DFT results

Compound, System, Theory, Remark, "Change in ionisation energy from the bare film (from the bulk band edge, mean of both faces) [eV]"
Pca2_1 ZrO2 (101) slab in vacuum (8 cation layers), "polar direction c, strained +1.5% along both in-plane directions, compensating ions added per 38 Å² cell: 1 OH⁻ on the positive side, 1 H⁺ on the negative side", one-shot HSE06 on r2SCAN+rVV10 orbitals and geometries, not checked against measurements; sensitive to the arrangement of H, 0.20
a free-standing (010) film of 6 cation layers cut from monoclinic (P21/c) Hf0.5Zr0.5O2, "Hf and Zr in alternate planes, with 2 NH3 taken up on each face per 27 Å² cell", one-shot HSE06 on r2SCAN+rVV10 orbitals and geometries, not checked against measurements; sensitive to the arrangement of H, -3.39
Pca2_1 HfO2 (011) slab in vacuum (12 cation layers), "3 adsorbed H2O per face in a 37 Å² cell, negative face given 1 H⁺ taken from the positive face, polar direction c", one-shot HSE06 on r2SCAN+rVV10 orbitals and geometries, not checked against measurements; some molecules are loosely bound and turn easily; sensitive to the arrangement of H, -0.13
"free-standing TiO2(001) thin film (rutile, P42/mnm, 10 cation layers)", "cell: 2×2, cell area: 84 Å², NH3 uptake: 2 per face per cell", one-shot HSE06 on r2SCAN+rVV10 orbitals and geometries, not checked against measurements; sensitive to the arrangement of H, -0.60
unsupported 5-cation-layer slab model of the (111) surface of cubic fluorite CeO2 (Fm-3m), 1 NH3 adsorbed on each surface per 51 Å² cell, one-shot HSE06 on r2SCAN+rVV10 orbitals and geometries, not checked against measurements; sensitive to the arrangement of H, -1.22
free-standing (01-11) film of 6 cation layers cut from hexagonal (P-3m1) La2O3, "2×1 slab supercell, top and bottom each binding 5 HF per 55 Å² cell, (hkl) in the 3.9 × 3.9 × 6.1 Å setting", one-shot HSE06 on r2SCAN+rVV10 orbitals and geometries, not checked against measurements; sensitive to the arrangement of H, 0.76